DFT results

r2SCAN+rVV10 gives Pb3ZrO5 (P-1) a D_calc of 8.22 g cm⁻³, an energy relative to competing phases of 79 meV atom⁻¹ and a cohesive energy Ec of 5.32 eV atom⁻¹.
r²SCAN predicts that hexagonal N2NaW (P6_3/mmc, hexagonal) has a D_calc of 8.79 g cm⁻³, an energy relative to competing phases of 59 meV atom⁻¹ and a DOS at EF of 0.37 per eV per atom.
r²SCAN predicts that orthorhombic CuSbSe (Pmn2_1, orthorhombic) has a D_calc of 6.84 g cm⁻³, an energy relative to competing phases of 62 meV atom⁻¹, a cohesive energy Ec of 3.09 eV atom⁻¹ and a DOS at EF of 0.34 per eV per atom.
r2SCAN+U gives SrMnO(BO3) (Pnma) a D_calc of 4.36 g cm⁻³ and an energy relative to competing phases of -20 meV atom⁻¹.
r2SCAN+rVV10 predicts that tetragonal Cu2Mn2Te6W (P-42_1m, tetragonal) has a D_calc of 6.37 g cm⁻³, an energy relative to competing phases of 43 meV atom⁻¹ and a cohesive energy Ec of 3.74 eV atom⁻¹.
r2SCAN+rVV10 gives monoclinic Se7Sn3 (C2/m, monoclinic) a D_calc of 5.60 g cm⁻³, an energy relative to competing phases of 25 meV atom⁻¹, a cohesive energy Ec of 3.31 eV atom⁻¹ and a DOS at EF of 0.08 per eV per atom.
r²SCAN gives hexagonal ordered Ga0.2Al0.8N (P6_3mc, hexagonal) a D_calc of 3.88 g cm⁻³, an energy relative to competing phases of 5 meV atom⁻¹ and a cohesive energy Ec of 5.55 eV atom⁻¹.
r²SCAN predicts that monoclinic Fe3Ga5O12 (Pm, monoclinic) has a D_calc of 5.46 g cm⁻³, an energy relative to competing phases of 33 meV atom⁻¹ and a cohesive energy Ec of 5.02 eV atom⁻¹.
r²SCAN gives tetragonal Fe3N4Ti (I-42m, tetragonal) a D_calc of 5.01 g cm⁻³, an energy relative to competing phases of 61 meV atom⁻¹, a cohesive energy Ec of 5.27 eV atom⁻¹ and a DOS at EF of 0.38 per eV per atom.
r2SCAN+rVV10 predicts that orthorhombic F4Zr (Cmcm, orthorhombic) has a D_calc of 4.17 g cm⁻³, an energy relative to competing phases of 119 meV atom⁻¹ and a cohesive energy Ec of 5.87 eV atom⁻¹. Experimentally, F4Zr (C2/c) has a density of 4.6 g/cm³ (289 K) and a cohesive energy of 5.85 eV per atom (heats of formation).
r2SCAN+D4 predicts that orthorhombic BiHgLi (Pnma, orthorhombic) has a D_calc of 8.73 g cm⁻³, an energy relative to competing phases of 37 meV atom⁻¹ and a DOS at EF of 0.06 per eV per atom.
r²SCAN predicts that trigonal Mn8Nb3Zr (P3m1, trigonal) (no spin) has a D_calc of 8.50 g cm⁻³, a cohesive energy Ec of 4.08 eV atom⁻¹ and a DOS at EF of 1.531 per eV per atom.
r²SCAN gives tetragonal AlFe2Li (I4/mmm, tetragonal) a D_calc of 4.87 g cm⁻³, an energy relative to competing phases of 190 meV atom⁻¹, a cohesive energy Ec of 3.61 eV atom⁻¹ and a DOS at EF of 0.48 per eV per atom.
r²SCAN gives rhombohedral In4C4PH12ClF12 (R3m, rhombohedral) a D_calc of 3.62 g cm⁻³, an energy relative to competing phases of 39 meV atom⁻¹ and a cohesive energy Ec of 3.90 eV atom⁻¹.
r2SCAN+rVV10 predicts that monoclinic Fe2PdS4 (Cm, monoclinic) has a D_calc of 5.06 g cm⁻³, an energy relative to competing phases of 124 meV atom⁻¹, a cohesive energy Ec of 4.21 eV atom⁻¹ and a DOS at EF of 0.71 per eV per atom.
r²SCAN gives orthorhombic Sn2V2Zn (Pcc2, orthorhombic) a D_calc of 7.35 g cm⁻³, an energy relative to competing phases of 70 meV atom⁻¹, a cohesive energy Ec of 3.51 eV atom⁻¹ and a DOS at EF of 0.47 per eV per atom.